{"formula": "orthorhombic CaMnSnO4", "sg": "Imma, no. 74", "xc": "r2SCAN+U", "specific heat at constant volume at 298 K [J/(g K)]": 0.503}
{"formula": "cubic InVF3", "sg": "Pm-3m, no. 221", "xc": "r2SCAN+U", "specific heat at constant volume at 298 K [J/(g K)]": 0.506}
{"formula": "orthorhombic CsGdCdSe3", "sg": "Cmcm, no. 63", "xc": "r2SCAN+rVV10", "specific heat at constant volume at 298 K [J/(g K)]": 0.227}
{"formula": "monoclinic SrScO(AsO4)", "sg": "C2/c, no. 15", "xc": "DFT (r2SCAN)", "specific heat at constant volume at 298 K [J/(g K)]": 0.524}
{"formula": "K(NH3)2NH2", "sg": "C2221", "xc": "r2SCAN+rVV10", "specific heat at constant volume at 298 K [J/(g K)]": 1.66}
{"formula": "monoclinic Rb3NpO4(OH)2·3H2O", "sg": "C2/c, no. 15", "xc": "DFT (r2SCAN)", "specific heat at constant volume at 298 K [J/(g K)]": 0.495}
{"formula": "orthorhombic Y2HfO5", "sg": "Cmcm, no. 63", "xc": "DFT (r2SCAN)", "specific heat at constant volume at 298 K [J/(g K)]": 0.361}
{"formula": "orthorhombic Sr3TaP3O", "sg": "Pnma, no. 62", "xc": "r2SCAN+rVV10", "specific heat at constant volume at 298 K [J/(g K)]": 0.323}